Simulation summary

According to r2SCAN-D4//PBE0-D3(BJ), the gas-phase reaction HfCp2Me2 + H2O → HfCp2Me(OH) + CH4 (remark: not checked against measurements; the barrier from the reactants' complex may be much higher) has an activation enthalpy at 298 K (one step, from separated reactants) of 25.5 kJ/mol.
According to ωB97M(2)//PBE0-D3(BJ), the gas-phase reaction HfH4 + NH3 → HfH3(NH2) + H2 (remark: not checked against measurements; the reactants first form a complex; the barrier from the reactants' complex may be much higher) has an activation enthalpy at 298 K (one step, from separated reactants) of -23.9 kJ/mol.
According to PW6B95-D3(BJ)//ωB97X-D3(BJ), the gas-phase oxidative addition CoCp(CO) + SiH2Cl2 → Co(SiH2Cl)CpCl(CO) (remark: the same calculation in ωB97M-V missed its lab check on activation energies) has an activation enthalpy at 298 K (from separated reactants, triplet path) of 36.7 kJ/mol.
According to CCSD(T)//PBE0-D3(BJ), the gas-phase reaction WHF5 → WF4 + HF (remark: not checked against measurements) has an activation enthalpy at 298 K (one step) of 138.5 kJ/mol.
According to CCSD(T)//PBE0-D3(BJ), the gas-phase reaction FeCp2 + H2O → FeCp(OH) + CpH (remark: not checked against measurements; a large T1 diagnostic; the products need a change of spin; the barrier from the reactants' complex may be much higher) has an activation enthalpy at 298 K (one step, from separated reactants) of 254.1 kJ/mol.
At the PBE0-D3(BJ)//ωB97X-D3(BJ) level, the gas-phase formation of SiH₂ClCH₃ and Al(CH₃)₂Cl from SiH₂Cl₂ and Al(CH₃)₃ via ligand exchange (remark: not checked against measurements) shows an activation enthalpy at 298 K (from separated reactants, singlet path) of 46.8 kJ/mol.
According to PBE0-D3(BJ)//ωB97X-D3(BJ), the gas-phase reaction Hf(CH3O)3Cp + SiH3NHSiH3 → Hf(N(SiH3)2)(CH3O)3 + CpH (second reactant: a molecular model of an imide bridge; surface modeled: silicon nitride) (remark: not checked against measurements) has an activation enthalpy at 298 K (from separated reactants, singlet path) of 84.1 kJ/mol.
According to CCSD(T)//ωB97X-D3(BJ), the gas-phase abstraction SiCl(CH3)3 + H → SiCl(CH2)(CH3)2 + H2 (remark: the same calculation in ωB97M-V missed its lab check on activation energies) has an activation enthalpy at 298 K (from separated reactants, doublet path) of 38.9 kJ/mol.